Ba3Ag4Sn4 [Immm, #71] was studied in r2SCAN, where its unscreened Drude plasma frequency ħω_p equals 3.33 eV, its lowest principal unscreened plasma frequency equals 2.83 eV, its lowest plasmon excitation energy equals 10.21 eV, its plasmonic FOM (−Re ε/Im ε) at 633 nm equals 0.12, its solar absorptance α_s (opaque) equals 51 % and its daylight transmission at 10 nm thickness equals 44 %.
SrNi2Al5 [Immm, #71] was studied in r2SCAN, where its unscreened Drude plasma frequency ħω_p equals 4.67 eV, its lowest principal unscreened plasma frequency equals 4.15 eV, its lowest plasmon excitation energy equals 14.36 eV, its solar absorptance α_s (opaque) equals 40 %, its daylight transmission at 10 nm thickness equals 26 % and its hyperbolic spectral bandwidth Δ(ħω) equals 0.00 eV.